Simulation summary

compound; system; method; remark; result
nitrided 4H-SiC/SiO2 stack with (0001) and (000-1) interfaces; "Si atom (bonded to 1 H at 1.48 Å and 3 C at 1.87 to 1.88 Å; bonded to the added H; 0.8 Å into the 4H-SiC from the interface at the Si face (0001) of 4H-SiC) at interstitial H (charge -1; 0.7 Å into the amorphous SiO2 from the interface at the Si face (0001) of 4H-SiC) in a stack"; HSE06 ΔSCF; "atoms' shifts narrowly missed their lab check; one small model of the interface; the frozen core made Si's shifts 12% too large in test molecules"; shift in the silicon 2p core-electron binding energy from its mean inside the pristine 4H-SiC -0.61 eV
SiO2/Si0.5Ge0.5(001) strained to Si; "Si atom (bonded to 3 O at 1.63 to 1.66 Å and 1 Si at 2.56 Å; 1.4 Å from the defect's centre; 3.2 Å into the amorphous SiO2 from the interface) at an O vacancy (charge 0; 2.2 Å into the amorphous SiO2 from the interface) in a stack"; PBEsol ΔSCF on HSE06 geometries; "atoms' shifts narrowly missed their lab check; one small model of the interface; the alloy is an ordered stand-in; the frozen core made Si's shifts 12% too large in test molecules"; "defect-induced shift in the Si 2p binding energy of the same atom -0.80 eV; initial-state contribution to the Si 2p core-level shift relative to the same atom without the defect -0.04 eV; final-state (screening) contribution to the Si 2p binding energy shift relative to the same atom in the defect-free structure -0.76 eV"
HfO2/SiO2 on strained Si0.75Ge0.25(001) with the in-plane lattice constant of Si; "Si atom (bonded to 1 H at 1.48 Å, 2 Si at 2.32 to 2.33 Å and 1 Ge at 2.38 Å; bonded to the added H; 1.6 Å into the Si0.75Ge0.25 from the Si0.75Ge0.25/SiO2 interface at the channel's upper face) at a Si vacancy with added 3 H (charge 0; spin moment 1 μB; 2.9 Å into the Si0.75Ge0.25 from the Si0.75Ge0.25/SiO2 interface at the channel's upper face) in a stack"; PBEsol ΔSCF on HSE06 geometries; "atoms' shifts narrowly missed their lab check; one small model of the interface; the alloy is an ordered stand-in; the mean of any spin-split line; the frozen core made Si's shifts 12% too large in test molecules"; defect-induced shift in the Si 2p binding energy of the same atom -0.07 eV
HfO2 on SiO2 on Si(001) (model 2); "Si atom (bonded to 1 F at 1.60 Å, 1 O at 1.63 Å and 2 Si at 2.33 Å; bonded to the added F; 0.6 Å into the Si from the Si/SiO2 interface at the channel's upper face) at a Si dangling bond (backed by two Si and one O) with added F (charge 0; 0.1 Å into the amorphous SiO2 from the Si/SiO2 interface at the channel's upper face) in a stack"; PBEsol ΔSCF on HSE06 geometries; "atoms' shifts narrowly missed their lab check; one small model of the interface; the frozen core made Si's shifts 12% too large in test molecules"; "defect-induced shift in the Si 2p binding energy of the same atom 0.76 eV; initial-state contribution to the Si 2p core-level shift relative to the same atom without the defect 0.62 eV; final-state (screening) contribution to the Si 2p binding energy shift relative to the same atom in the defect-free structure 0.14 eV"
amorphous SiO2 on amorphous InGaZnO4 (model 2); "Si atom (bonded to 3 O at 1.62 Å and 1 N at 1.67 Å; bonded to the added N; 3.2 Å into the amorphous SiO2 from the interface) at an O vacancy with added N (charge -1; 1.7 Å into the amorphous SiO2 from the interface) in a stack"; r2SCAN ΔSCF on HSE06 geometries; "atoms' shifts narrowly missed their lab check; one small model of the interface; the frozen core made Si's shifts 12% too large in test molecules"; defect-induced shift in the Si 2p binding energy of the same atom -0.27 eV
hexagonal La2O3; (Hf_La + Si_La) complex, charge +2, atom: Si with 4 O at 1.63 to 1.68 Å, part of the defect; HSE06 ΔSCF on r2SCAN geometries; "such values missed their lab check; the frozen core may make Si's shifts 10 to 20% too large"; Si 2p binding energy minus that of silicon substituting for lanthanum in charge state +1 0.05 eV
Si3N4 with an overlayer of SiO2; "Si atom (bonded to 2 O at 1.60 to 1.62 Å and 2 N at 1.67 to 1.80 Å; bonded to the added O; 0.8 Å into the amorphous Si3N4 from the interface) at a Si dangling bond (backed by two N and one O) with added O (charge -1; 0.1 Å into the amorphous Si3N4 from the interface) in a stack"; r2SCAN ΔSCF on HSE06 geometries; "atoms' shifts narrowly missed their lab check; one small model of the interface; a lower structure may be missing; the frozen core made Si's shifts 12% too large in test molecules"; defect-induced shift in the Si 2p binding energy of the same atom 0.18 eV
SiO2/Si(001) stack; "Si atom (bonded to 1 F at 1.59 Å, 1 O at 1.64 Å and 2 Si at 2.33 to 2.37 Å; bonded to the added F; 0.8 Å into the Si from the interface) at a regular Si-Si bond with added 2 F (charge 0; 1.1 Å into the amorphous SiO2 from the interface) in a stack"; HSE06 ΔSCF; "atoms' shifts narrowly missed their lab check; one small model of the interface; atoms move off their sites; the frozen core made Si's shifts 12% too large in test molecules"; Si 2p core-level shift relative to the mean binding energy inside defect-free Si 2.00 eV
monoclinic HfO2(001) on amorphous SiO2; "Si atom (bonded to 3 O at 1.69 to 1.75 Å and 1 Hf at 2.69 Å; 1.4 Å from the defect's centre; 0.6 Å into the amorphous SiO2 from the interface) at an O vacancy (charge -1; spin moment 1 μB; 0.6 Å into the amorphous SiO2 from the interface) in a stack"; HSE06 ΔSCF; "atoms' shifts narrowly missed their lab check; one small model of the interface; the mean of any spin-split line; the frozen core made Si's shifts 12% too large in test molecules"; defect-induced shift in the Si 2p binding energy of the same atom -1.71 eV
Si4O5N2/Si(001) stack; "Si atom (bonded to 2 O at 1.62 to 1.64 Å and 2 N at 1.70 to 1.78 Å; bonded to the added O; 3.5 Å into the amorphous Si4O5N2 from the interface) at an N dangling bond (backed by two Si) with O in place of the N (charge 0; 3.6 Å into the amorphous Si4O5N2 from the interface) in a stack"; r2SCAN ΔSCF on HSE06 geometries; "atoms' shifts narrowly missed their lab check; one small model of the interface; the frozen core made Si's shifts 12% too large in test molecules"; defect-induced shift in the Si 2p binding energy of the same atom 0.37 eV
HfO2/SiO2 on strained Si0.5Ge0.5(001) with the in-plane lattice constant of Si; "Si atom (bonded to 1 O at 1.65 Å, 2 Ge at 2.39 to 2.42 Å and 1 Si at 2.48 Å; 1.3 Å from the defect's centre; 0.4 Å into the Si0.5Ge0.5 from the Si0.5Ge0.5/SiO2 interface at the channel's upper face) at an O vacancy (charge 0; 0.1 Å into the amorphous SiO2 from the Si0.5Ge0.5/SiO2 interface at the channel's upper face) in a stack"; HSE06 ΔSCF; "atoms' shifts narrowly missed their lab check; one small model of the interface; the alloy is an ordered stand-in; the frozen core made Si's shifts 12% too large in test molecules"; defect-induced shift in the Si 2p binding energy of the same atom -0.62 eV
4H-SiC; (Si_C + Si_C) complex, 4H polytype, charge 0, on the C site with 4 Si at 1.89 Å and the C site with 4 Si at 1.88 to 1.90 Å, atom: Si with 4 Si at 2.14 to 2.16 Å, part of the defect; r2SCAN ΔSCF; "such values missed their lab check; the frozen core may make Si's shifts 10 to 20% too large"; "Si 2p XPS chemical shift vs. the mean of all silicon sites in the defect-free crystal -3.06 eV; initial-state term of ΔEB(Si 2p) (reference: mean over Si sites in the perfect lattice) -2.71 eV; final-state relaxation contribution to the Si 2p BE shift from the perfect-lattice Si site average -0.35 eV"
SiO2 on Si0.75Ge0.25(001) strained to Si; "Si atom (bonded to 3 Si at 2.32 to 2.36 Å and 1 Ge at 2.41 Å; 3.8 Å from the defect's centre; 7.7 Å into the Si0.75Ge0.25 from the interface) at a Ge vacancy (charge -2; 7.7 Å into the Si0.75Ge0.25 from the interface) in a stack"; HSE06 ΔSCF; "atoms' shifts narrowly missed their lab check; one small model of the interface; the alloy is an ordered stand-in; the frozen core made Si's shifts 12% too large in test molecules"; Si 2p CLS vs. the mean BE in the defect-free Si0.75Ge0.25 interior -0.82 eV
(100)-oriented orthorhombic Hf0.5Zr0.5O2 on amorphous SiO2; "Si atom (bonded to 4 O at 1.59 to 1.64 Å; 2.2 Å from the defect's centre; 1.5 Å into the amorphous SiO2 from the interface) at an O vacancy (charge +2; 0.6 Å into the amorphous SiO2 from the interface) in a stack"; r2SCAN ΔSCF on HSE06 geometries; "atoms' shifts narrowly missed their lab check; one small model of the interface; the alloy is an ordered stand-in; includes a wider rearrangement of the stack; atoms move off their sites; the frozen core made Si's shifts 12% too large in test molecules"; Si 2p chemical shift from the average binding energy in the bulk-like region of the amorphous SiO2 in the absence of the defect 0.08 eV
Si3N4 on Si(001); "Si atom (bonded to 3 Si at 2.35 to 2.41 Å; 2.1 Å from the defect's centre; 5.1 Å into the Si from the interface) at a Si vacancy (charge -1; spin moment 1 μB; 3.8 Å into the Si from the interface) in a stack"; HSE06 ΔSCF; "atoms' shifts narrowly missed their lab check; one small model of the interface; the mean of any spin-split line; atoms move off their sites; the frozen core made Si's shifts 12% too large in test molecules"; Si 2p core-level shift relative to the mean binding energy inside defect-free Si -0.94 eV
zinc-blende InP; (Cd_In + Si_In) complex, charge 0, atom: Si with 4 P at 2.26 to 2.30 Å, part of the defect; r2SCAN ΔSCF; "such values missed their lab check; one k-point can split like atoms by about 0.3 eV; the frozen core may make Si's shifts 10 to 20% too large"; "Si 2p binding energy minus that of silicon substituting for indium in charge state +1 -0.30 eV; initial-state Si 2p binding-energy shift with respect to the Si_In defect with charge +1 -0.31 eV; Si 2p XPS shift due to final-state effects (referenced to silicon substituting for indium in the +1 charge state) 0.01 eV"